Calculations on Rh$_{2}$GdSi$_{2}$ in I4/mmm with r²SCAN yield a silicon electric field gradient (V$_{zz}$) of 1.04 ×10²¹ V/m² and a Si-site field-gradient asymmetry parameter of 0.00.